First-principles data

Q: What does RPBE give for a Cu_Mo center in bcc Mo (remark: the same calculation in PBEsol missed its lab check)?
A: The isotropic elastic dipole (positive for lattice expansion) is -4.2 eV.

Task: estimate the r2SCAN+rVV10//rev-vdW-DF2 result for the reaction Rh(acac)3(g) + Al(C2H5)3(g) → RhAl(s) + 3 CH3CHO(g) + 6 C2H4(g) + 3 CO(g) (acac: acetylacetonate) (remark: this method missed its lab check, putting depositions too far uphill).
Answer: electronic energy change of the reaction, ΔE 7.69 eV, reaction free energy ΔG(T = 200 °C, pi = 1 bar for each gas) -0.74 eV, reaction free energy ΔG(T = 300 °C, pi = 1 bar for each gas) -2.32 eV and reaction free energy ΔG(T = 400 °C, pi = 1 bar for each gas) -3.87 eV

Task: estimate the rev-vdW-DF2 result for an adlayer of Cp on Ir(111) (1.61 nm² cell).
Answer: work function at a coverage of 2.5 per nm² 3.79 eV, average QTAIM (Bader) charge per adsorbate at 2.5 nm⁻² -0.22 e, work function at a coverage of 3.1 per nm² 3.59 eV, average QTAIM (Bader) charge per adsorbate at 3.1 nm⁻² -0.26 e, work function at a coverage of 3.7 per nm² 4.03 eV and average QTAIM (Bader) charge per adsorbate at 3.7 nm⁻² -0.23 e

Task: estimate the DD-PBE0 on HSE06 geometries result for F_i–H_i in monoclinic ZrO2 (P2_1/c) (charge +1, spin 1/2, about C1 symmetry, nucleus: Zr with 7 O at 2.07 to 2.24 Å, 2.19 Å from the atom with the most spin).
Answer: ⁹¹Zr nuclear quadrupole coupling constant (NQCC) -33.6 MHz and atomic spin population (Voronoi partitioning) -0.017 electrons

Q: What does r2SCAN with semicore states give for an In atom (bonded to 5 O at 2.02 to 2.26 Å) in underdense amorphous InGaZnO4 of density 5.24 g/cm³ (defect-free, quenched sample 6) (remark: such values missed their lab check, which had only other elements; a learned potential made the glass)?
A: The C_Q(¹¹⁵In) is -361 MHz.

Task: estimate the HSE06 ΔSCF on r2SCAN+rVV10 geometries result for a Br atom (bonded to Ti; one of 4 alike) of gaseous titanium tetrabromide (TiBr4) (isolated molecule).
Answer: EB(Br 3d5/2) (E_vac = 0, calibrated to one experimental line) 76.08 eV and Br 3d5/2 binding energy shift relative to Br bonded to H in gas-phase HBr -1.28 eV

Task: estimate the r2SCAN + defect scattering theory result for a W_Al center in Ru2Al3 (I4/mmm) (the 4e Al site) (remark: not checked against measurements).
Answer: isotropic average of the dilute-limit defect resistivity per at.% 28.5 μΩ cm per at.%, dρ_0,a/dc (c → 0) 11.5 μΩ cm per at.% and c-axis residual resistivity per atomic percent in the dilute limit 62.4 μΩ cm per at.%

Task: estimate the r2SCAN-D4//ωB97X-D3(BJ) result for the gas-phase dissociative electron attachment e⁻ + Ga(CH2SiMe3)Cl2 → Ga(CH2SiMe3)Cl + Cl⁻ (remark: not checked against measurements).
Answer: 0 K thermochemical limit for the reaction 0.76 eV

Task: estimate the PBEsol with a finer k-mesh on r2SCAN+rVV10 geometries result for ZrO2 (tetragonal, P42/nmc, (100) orientation) between the Ti-terminated (111) faces of two TiN electrodes shorted together (8 cation planes thick, clamped to the polar phase's lattice, pseudocubic indices, fourfold axis in the plane along the polar phase's long axis, rock-salt TiN strained to fit the film, abrupt single-domain model) (remark: not checked against measurements).
Answer: energy relative to the same capacitor with the film in the polar phase 5 meV per formula unit

Task: estimate the PBEsol result for tetragonal (P42/nmc) Hf0.5Zr0.5O2 (clamped to the polar phase's (001) plane at +1% biaxial strain, in its own lowest orientation, one quasi-random Hf16Zr16O64 cell) (remark: the same calculation in r2SCAN+rVV10 missed its lab check; functionals disagree widely).
Answer: average low-frequency dielectric constant at constant strain 105.2, out-of-plane static dielectric constant (constant strain, c axis in plane) 139.5, smallest eigenvalue of the static εr tensor at zero strain change 18.3, intermediate principal value of the clamped static dielectric tensor 138.7 and highest principal static relative permittivity at constant strain 158.8

Q: What does r2SCAN+rVV10 give for a surface N atom (bonded to H and Si, and to Hf of the adsorbate; accepting an H bond from N; 0.1 Å above the adsorbate-free surface's top heavy atom) beside the adsorbed product of the step N-Hf(NH2)(NMe2)2* + NH3 → N-Hf(NH2)2(NMe2)* + HNMe2 (earlier: Hf(NMe2)4 binds at N-H and loses NMe2 as HNMe2, then NH3 replaces the grafted group's NMe2 with NH2, releasing HNMe2) on β-Si3N4(0001) (6.0 NH2/nm², 6.0 NH/nm²) (coverage 0.67 per nm²) (remark: the product may have lower forms)?
A: The bond length d(N-H) is 1.01 Å, the bond length d(N-Si) is 1.69 Å, the r(N_surf–Hf_ads) is 2.13 Å and the r(H···A) as hydrogen-bond acceptor from N–H is 2.29 Å.

Task: estimate the r2SCAN result for an excess Li atom in non-crystalline La2O3 (charge +1, mean over cells) (remark: a learned potential made the glass).
Answer: Bader charge of Li at the start of migration 0.88 e, total magnetic moment in the initial state of migration 0 μ_B, nearest-neighbor distance of Li in the initial state of migration 1.86 Å and distortion energy of the amorphous matrix in the initial state of migration 0.05 eV